DFT-r2SCAN run on Ir3Se8 (R-3) finished: visible light transmittance of a film 200 nm thick = 0.00 %, plasmonic quality factor −ε1/ε2 at 555 nm = 0.00, R(555 nm) = 46 %, polarization contrast in reflectance at 555 nm = 8 points
r2SCAN+rVV10 run on Cu2HgSnTe4 (I-42m) finished: visible light transmittance of a film 200 nm thick = 0.00 %, plasmonic quality factor −ε1/ε2 at 555 nm = 0.00, R(555 nm) = 33 %, polarization contrast in reflectance at 555 nm = 1 points
r2SCAN+rVV10 run on CuSn2Sb3 (Cc) finished: visible light transmittance of a film 200 nm thick = 0.00 %, plasmonic quality factor −ε1/ε2 at 555 nm = 0.00, R(555 nm) = 45 %, polarization contrast in reflectance at 555 nm = 3 points
DFT-r2SCAN run on Ho2MnSi2 (C2/m) finished: visible light transmittance of a film 200 nm thick = 0.00 %, plasmonic quality factor −ε1/ε2 at 555 nm = 0.00, R(555 nm) = 47 %, polarization contrast in reflectance at 555 nm = 8 points